{"formula": "amorphous In-Ga-Zn oxide (In:Ga:Zn = 2:3:1)", "case": "Ga atom (bonded to 5 O; 3.64 Å from the defect) at an O vacancy with one H 2.9 Å away (charge -1; as H on metal; the missing O was bonded to 1 In and 2 Ga; the metals nearest to the vacant site are Ga at 1.4 Å, Ga at 1.6 Å, In at 2.2 Å, Ga at 2.8 Å and Ga at 3.5 Å)", "xc": "DFT-r2SCAN", "remark": "such values missed their lab check; a learned potential made the glass; metals trap two of the electrons, and in HSE06 such forms are almost never as stable as charge +1", "NQCC C_Q for Ga-71 [MHz]": -14.8, "asymmetry parameter η of the electric field gradient tensor": 0.38}
{"formula": "monoclinic gallium(III) oxide", "case": "Zn–Zn complex (Zn_Ga–Zn_Ga), charge -1, spin 1/2, on the Ga site with 4 O at a mean 1.84 Å and the Ga site with 4 O at a mean 1.84 Å, about Cs symmetry, nucleus: O with 3 Ga at 1.85 to 1.99 Å, 2.55 Å from the atom with the most spin", "xc": "r2SCAN on HSE06 geometries", "remark": "in a test radical the isotropic part was over 25% off the all-electron value", "isotropic hyperfine interaction with the oxygen-17 nucleus [MHz]": -29.6, "axial component of the ¹⁷O hyperfine tensor, (A∥ − A_iso)/2 [MHz]": -20.4}
{"formula": "the gas-phase protolysis SiCl2(NH2)2 + NH3 → SiCl(NH2)3 + HCl", "xc": "PBE0-D3(BJ)//ωB97X-D3(BJ)", "remark": "the same calculation in ωB97M-V missed its lab check on activation energies; the saddle lies below the separated products", "enthalpy of the singlet transition state relative to the separated reactants at 298 K [kJ/mol]": -4.1}
{"formula": "bare TiC(100)", "case": "ordered monolayer of the thiol C8H18S (R-SH → RS* + ½ H2, R = octyl), 4.29 molecules per nm², 2 per cell", "xc": "optB88-vdW on rev-vdW-DF2 geometries", "remark": "this kind of calculation missed its lab check; such changes were mostly too negative; noisy by about 0.05 eV", "coating-induced work function change [eV]": -0.79}
{"formula": "4H-silicon carbide", "case": "Ge-on-Si substitution neighboring a vanadium-on-Si substitution, 4H polytype, charge 0, spin 1/2, on the hexagonal site of Si and the quasi-cubic site of Si, about Cs symmetry, nucleus: V with 4 C at 1.95 to 1.98 Å, part of the defect and with the most spin", "xc": "DD-PBE0 on HSE06 geometries", "remark": "transition-metal guests' couplings missed their lab check; the orbital term is left out, and may be large", "isotropic hyperfine constant a_iso of vanadium-51 [MHz]": -61.4, "dipolar ⁵¹V hyperfine coupling T (A∥ = a_iso + 2T) [MHz]": -91.2}
{"formula": "alpha-aluminum oxide", "sg": "R-3c, No. 167", "case": "Ga–Zn complex (Ga_Al–Zn_Al), charge -1, atom: Ga with 6 O at 1.87 to 2.11 Å, part of the defect", "xc": "HSE06 ΔSCF on r2SCAN geometries", "remark": "such values missed their lab check, which had only other elements", "Ga 2p core-level shift with respect to Ga_Al in the 0 charge state [eV]": -0.51}
{"formula": "hydrogen-passivated germanium (110) surface outside the reaction site", "case": "reaction GeH3Cl(g) → GeH3* + Cl* (dissociative adsorption) at two bonded surface atoms (bare Ge and bare Ge), 1.36 nm² simulation cell", "xc": "transition-state theory on HSE06-D3(BJ)//r2SCAN+rVV10 with a ωB97M-V cluster correction", "remark": "r2SCAN+rVV10 missed its lab check on barriers", "log₁₀ of the rate of crossing the barrier from the gas, per free site, in s⁻¹, at p = 1 Torr and T = 300 °C": 1.6, "log₁₀ of the rate of crossing the barrier from the gas, per free site, in s⁻¹, at p = 1 Torr and T = 400 °C": 1.6, "log₁₀ of the rate of crossing the barrier from the gas, per free site, in s⁻¹, at p = 1 Torr and T = 500 °C": 1.6, "base-10 logarithm of the rate constant (s⁻¹) at 300 °C, with the adsorbed state as the initial state": 7.7, "base-10 logarithm of the rate constant (s⁻¹) at 400 °C, with the adsorbed state as the initial state": 8.3, "base-10 logarithm of the rate constant (s⁻¹) at 500 °C, with the adsorbed state as the initial state": 8.8}
{"formula": "reaction H2* → 2 H* on Al-terminated Al3Ta(110) precovered with 3.6 N(CH3)2 per nm²", "case": "periodic surface cell of 1.4 square nanometres", "xc": "optB88-vdW//rev-vdW-DF2", "remark": "not checked against measurements", "ΔE of reaction with adsorbates at infinite separation [eV]": -0.50}
{"formula": "a single Ga adatom on monolayer 1T-PtSe2", "xc": "transition-state theory on HSE06//r2SCAN+rVV10 with r2SCAN+rVV10's prefactor", "remark": "the same calculation in r2SCAN+rVV10 missed its lab check on barriers; the program warned about an electronic state; may depend on the cell and k-mesh", "hop frequency per pathway in the easiest direction at 25 °C [s⁻¹]": 5.8e+09, "hop frequency per pathway in the easiest direction at 100 °C [s⁻¹]": 2e+10, "hop frequency per pathway in the easiest direction at 250 °C [s⁻¹]": 7.9e+10}
{"formula": "*Al(CH2CHCH2)Cl2 → *AlCl2 + *CH2CHCH2 on the Al-terminated (100) facet of NiAl", "xc": "r2SCAN+rVV10//rev-vdW-DF2", "remark": "the same calculation in rev-vdW-DF2 missed its lab check", "activation energy (Ea) relative to the adsorbed reactant state [eV]": 0.27, "saddle-point energy with respect to the gaseous reactant [eV]": -3.33}
{"formula": "diamond:Sn (Fd-3m host, 0.781% Sn occupancy of the C sites, 1.4×10²¹ dopants per cm³)", "case": "neutral dopants in a periodic supercell, undoped r2SCAN lattice parameters, without SOC", "xc": "LAK on r2SCAN geometries", "remark": "not checked against measurements", "energy of the lowest split conduction-band-edge level in the doped crystal relative to the undoped edge [eV]": -0.025, "fraction of conduction-band-edge spectral weight in the lowest of the split levels [%]": 69, "doping-induced shift of the second-lowest level of the split conduction band edge [eV]": 0.018, "unfolded spectral weight of the second-lowest component of the split conduction band minimum [%]": 27}
{"formula": "TiO2:P (anatase, 4 P in place of Ti plus 1 vacant Ti site per 16 f.u.)", "case": "most stable of the configurations tested, unstressed, P1 space group, axes in the ideal anatase setting with a ≤ b", "xc": "DFT (LDA)", "remark": "not checked against measurements; includes local shifts around the defects", "average Ti polar off-centering along a [Å]": 0.013, "average Ti polar off-centering along b [Å]": 0.120, "mean Ti polar displacement along the c axis [Å]": 0.084, "ionic polarisation using formal charges [μC/cm²]": 38.4}
{"formula": "wurtzite AlN", "sg": "P63mc", "case": "Ge on Al's site next to S on N's site, charge -1, spin 1/2, about Cs symmetry, nucleus: Al with 4 N at 1.86 to 1.91 Å, 4.79 Å from the atom with the most spin, mean of 3 alike", "xc": "r2SCAN on HSE06 geometries", "remark": "the isotropic part lacks core polarization", "isotropic hyperfine parameter a for ²⁷Al [MHz]": 14.8, "axial part b of the aluminum-27 hyperfine interaction (A∥ = A_iso + 2b) [MHz]": 0.89}
{"formula": "SiF* on Ir(100)", "xc": "rev-vdW-DF2", "remark": "this method missed its lab check", "formation energy relative to HF(g), SiH4(g) and H2(g) [eV]": -4.16}
{"formula": "zinc-blende GaAs", "sg": "F-43m", "case": "Mg on Ga's site next to interstitial H, net spin 1 μB at charge -1 and 0 μB at charge -2, in a metastable form at charge -1", "xc": "HSE06 + one-dimensional multiphonon theory", "remark": "one charge is never the lowest (negative U); the pair isn't bound at some charges; depends on the cell's size; from an extrapolated curve; other routes probably dominate; such values missed their lab check badly, and real capture can be far faster", "hole trapping cross-section at 300 K, direct multiphonon mechanism, trap charge -2 before capture [cm²]": 5.3e-15, "hole trapping cross-section at 150 K, direct multiphonon mechanism, trap charge -2 before capture [cm²]": 9.3e-16, "hole trapping cross-section at 450 K, direct multiphonon mechanism, trap charge -2 before capture [cm²]": 1.6e-14, "hole capture coefficient Cp at 300 K by direct multiphonon capture, initial charge state -2 [cm³/s]": 8.1e-08, "Ea(σp) near 300 K, q = -2 before capture [eV]": 0.07}
{"formula": "gaseous RhF6", "case": "name: rhodium hexafluoride", "xc": "G0W0@ωB97X-D3(BJ)//ωB97X-D3(BJ)", "remark": "not checked against measurements", "vertical ionization energy from occupied level 13 (counted from the HOMO, degenerate levels as one) [eV]": 37.7}
{"formula": "Zn2SnO4 (P4122) with Ce at 3.12% of the Zn positions and a dopant density of 7.7×10^20 cm^-3", "case": "periodic supercell, dopant charge state q = 0, site next to 4 O, undoped r2SCAN cell parameters, SOC not included", "xc": "TASK on r2SCAN geometries", "remark": "the same calculation in HSE06 missed its lab check; the relaxation didn't fully converge; the Fermi level is uncertain", "height of the Fermi level above the valence band top [eV]": 3.810, "optical band gap widening [eV]": 0.909}
{"formula": "reaction Al(CH3)2Cl* → Al(CH3)Cl* + CH3* on Al-terminated θ-CuAl2(001) precovered with 1.1 iPr-amd per nm²", "case": "1.83 nm² cell, iPr-amd: N,N'-diisopropylacetamidinate", "xc": "harmonic transition-state theory on rev-vdW-DF2", "remark": "this method missed its lab check on clean surfaces' barriers; may be too fast, as any rise to the separated fragments isn't counted", "log10 of the rate constant of the forward reaction in s⁻¹ at 200 °C": 6.2, "log10 of the rate constant of the forward reaction in s⁻¹ at 300 °C": 7.1, "log10 of the rate constant of the forward reaction in s⁻¹ at 400 °C": 7.7, "log10 of the reactive sticking probability at 300 °C, assuming no blocking by the layer": 0.0}
{"formula": "amorphous SiO2 with 4.1 OH per nm²", "case": "band of the symmetric Hf-O stretch of OH bonded to Hf (mixed with the motion of the slab's own bonds; one mode per cell) at the reacting site before the step O-H* + O-Hf(OH)3* → (O)2Hf(OH)2* + H2O (earlier: HfCl4 binds at O-H and loses Cl as HCl, then H2O replaces the grafted group's Cl with OH, releasing HCl (three times)), 1.5 nm² cell", "xc": "r2SCAN+rVV10", "remark": "one small patch, and a learned potential made the glass; less sure, as it couples to atoms that were held", "share of the assigned vibration in the band [%]": 46}
{"formula": "rock salt zirconium nitride", "sg": "Fm-3m, No. 225", "case": "Ti-on-Zr substitution (Ti_Zr)", "xc": "RPBE", "remark": "not checked against measurements", "isotropic elastic dipole (positive for lattice expansion) [eV]": -6.4}
{"formula": "amorphous mixed oxide of indium, gallium and zinc in the atomic proportions 2:1:3", "case": "Zn atom (neighbours O at 1.89, 1.94, 1.97 and 2.05 Å; nearest metal Zn at 2.73 Å; 2.72 Å from the defect) at interstitial H (charge +1; as a hydroxyl; nearest metals Ga at 2.4 Å, In at 2.5 Å, Zn at 2.6 Å, Zn at 2.7 Å and In at 3.2 Å)", "xc": "HSE06 on r2SCAN geometries", "remark": "such values missed their lab check; a learned potential made the glass; includes a lasting rearrangement of the glass; the sign means little, as η is near 1", "C_Q (e²qQ/h) of ⁶⁷Zn [MHz]": -29.0, "asymmetry parameter η of the electric field gradient tensor": 0.94}
{"formula": "SiH2I2(a) → SiH2I(a) + I(a) on Si-terminated NbSi2(10-12) predosed to a coverage of 16.3 F atoms/nm²", "case": "periodic surface cell of 1.53 square nanometres", "xc": "harmonic transition-state theory on RPBE//rev-vdW-DF2", "remark": "the surface itself rearranges; it may split as it lands; the layer has a lower arrangement that the search missed; the layer rearranges into a higher form than its reference, and a lower one may exist; may include a further rebuilding of the surface; only an estimate, as no saddle converged; the reactant is unbound in this method, so this means little", "log10 of the rate constant of the forward reaction in s⁻¹ at 200 °C": -17.0, "log10 of the rate constant of the forward reaction in s⁻¹ at 300 °C": -11.8, "log10 of the rate constant of the forward reaction in s⁻¹ at 400 °C": -8.0}
{"formula": "amorphous In-Zn oxide (In:Zn = 1:5)", "case": "H atom (neighbours Zn at 1.71 Å (which has 4 O), In at 1.90 Å (4 O); nearest O at 2.39 and 2.54 Å) at interstitial H (charge -1; as H on metal; nearest metals Zn at 1.7 Å, In at 1.9 Å, In at 2.8 Å, Zn at 2.8 Å and Zn at 2.9 Å)", "xc": "HSE06 on r2SCAN geometries", "remark": "such values missed their lab check, which had only other elements; a learned potential made the glass; usually not the lowest form at this charge", "²H quadrupolar coupling constant (C_Q) [MHz]": 0.059, "asymmetry parameter η of the electric field gradient tensor": 0.22}
{"formula": "HfF4(100) surface", "case": "reaction Hf(NH2)* + 3 F* → Hf vacancy + HfF3(NH2)(g) at a top Hf atom (originally bonded to 6 F), in-plane supercell area: 1.52 nm2", "xc": "ωB97M-V//r2SCAN+rVV10", "remark": "not checked against measurements", "E_des of the etch product [eV]": 4.12}
{"formula": "wurtzite GaN", "sg": "P63mc", "case": "F on N's site next to Mn on Ga's site, charge -1, spin 5/2, about C1 symmetry", "xc": "DD-PBE0 on HSE06 geometries", "summed spin population Σρ(F) [electrons]": 0.06, "summed spin population Σρ(Ga) [electrons]": 0.14, "summed spin population Σρ(Mn) [electrons]": 4.52, "summed spin population Σρ(N) [electrons]": 0.28}
{"formula": "amorphous mixed oxide of indium, gallium and zinc in the atomic proportions 10:1:1", "case": "In atom (bonded to 5 O; 3.14 Å from the defect) at interstitial H (charge +1; as a hydroxyl; nearest metals In at 2.7 Å, In at 2.7 Å, In at 2.9 Å, Zn at 3.1 Å and In at 3.1 Å)", "xc": "HSE06 on r2SCAN geometries", "remark": "such values missed their lab check, which had only other elements; a learned potential made the glass", "indium-115 quadrupolar coupling C_Q [MHz]": 162}
{"formula": "reaction H2O* → OH* + H* on Ru(10-15) precovered with 1.2 DMBD per nm²", "case": "1.69 nm² cell, dmbd: 2,3-dimethylbutadiene", "xc": "rev-vdW-DF2", "TS O···H distance (bond cleavage) [Å]": 1.32, "ν‡ (magnitude of the imaginary frequency, fixed slab) [cm⁻¹]": 1309, "Q_ads^TS (Bader, net) [e]": -0.34, "ΔZPE‡ (forward) [eV]": -0.22}
{"formula": "aqueous SiF3-CH2Si(OH)3 + OH⁻ reaction (Si-C bond broken, SiC or SiCO cluster model)", "case": "plus 3 explicit H2O, etchant conc. 1 M, proceeding associatively", "xc": "r2SCAN-D4/SMD//B3LYP-D4", "remark": "this method missed its lab check", "free energy of the pre-reaction complex with respect to the isolated reactants at 25 °C [kJ/mol]": -19.1, "Gibbs energy of the first transition state relative to the separated reactants (2 Si-O bonds form and H transfer, 25 °C) [kJ/mol]": 34.8, "Gibbs free energy of the intermediate (adduct) relative to the separated reactants at 25 °C [kJ/mol]": -17.2, "G_rel(TS2) at 25 °C (Si–C bond rupture and H transfer, separated reactants = 0) [kJ/mol]": 62.9, "ΔGPC relative to isolated reactants (T = 25 °C) [kJ/mol]": -159.1}
{"formula": "interstitial O near the interface of HfSiO4 on Si(001)", "case": "0.8 Å into the Si from interface 2, the lower (001) face of Si against HfSiO4, bonded to 2 Si at charge 0, bonded to 1 Hf + 1 Si at charge -2", "xc": "DFT-r2SCAN", "remark": "one site in one model; one charge is only metastable; its depth differs with its charge; the same calculation in HSE06 missed its lab check", "(0/-1) charge transition level above the Si VBM [eV]": 2.05}
{"formula": "H/Si(110) (H-capped everywhere but the reacting site)", "case": "band of the Si-H stretch of SiH bonded to three Si (2 modes per cell) beside the reacting site before the step Si2H6(g) → SiH3* + SiH3* (at two bonded surface atoms (bare Ge and bare Ge)), slab model with a cell area of 1.3 nm²", "xc": "rev-vdW-DF2", "mean bond distance of the stretching bonds [Å]": 1.509}
{"formula": "rutile (titanium dioxide)", "case": "Mo-on-Ti substitution (Mo_Ti), spin magnetic moments of 1 and 2 μB in charge states +1 and 0, respectively", "xc": "DFT-r2SCAN", "remark": "depends on the cell's size; from an extrapolated curve; such barriers missed their lab check, and real ones can be far lower", "Eb,n (classical, CC diagram, q = +1 before capture) [eV]": 0.03, "ΔEb for e⁻ capture (Marcus), initial charge state +1 [eV]": 0.04}
{"formula": "layered hexagonal ZnO alloyed with Co (4.17% of the cation sublattice), flat layers imposed", "case": "0 GPa, Zn46Co2O48 quasirandom supercell, single configuration", "xc": "DFT-PBEsol", "remark": "not checked against measurements", "unit-cell edge length a [Å]": 3.409, "lattice parameter c [Å]": 4.482}